Within HSE06@PBE, ZnPbS₂ in No. 160 is found to have a calculated band-gap energy of 1.55 eV.

A mercury dopant on an aluminum site in AlGaNAs in No. 160 (1 in every 7 substituted) was studied in r²SCAN (remark: doubtful: it includes the strain energy of another functional's geometry), where its ΔE_sub equals 0.93 eV.

ilmenite-type LiNbO3 in R-3 was studied in GGA-PBEsol, where its average high-frequency dielectric constant equals 4.495, its zero-frequency electronic refractive index (directional average) equals 2.120 and its Δn (n_e − n_o) equals -0.419. As measured, LiNbO3 (R3c) has an electronic permittivity of 4.5 (single crystal, at 1060 nm, square of refractive index at 1.06 um) and a size of the birefringence of 0.0898 (single crystal, at 650 nm). As measured, LiNbO3 (trigonal, R3c) has a refractive index of 2.286 (at 633 nm).

A neutral vacant nitrogen site in ZrTiCN in No. 123 (32-atom supercell) was studied in r²SCAN, where its DOS within ~0.4 eV of E_F equals 0.281 states/eV per atom.

A lead dopant on an indium site (site 2 of 2) in Ga₃In₂As₅ in No. 8 (1 in every 6 substituted) was studied in MACE-MPA-0 (machine-learned potential), where its ΔE_sub equals 1.01 eV.

An atomically thin sheet of Ge₂SSe was studied in DFT-LDA, where its E_vac − E_VBM equals 4.58 eV.

Within GGA-PBEsol, the NbTi₂CN₂ (001) surface in No. 71 (9.1 Å thin film) is found to have a calculated band-gap energy of 0.00 eV.

Within GGA-PBEsol, O substituting for N (next to 2 Hf and 4 Zr) in HfZrN2 in P4/mmm (under +1% of biaxial strain in the (001) plane, 1 in 16) is found to have a ΔE_sub of -1.26 eV.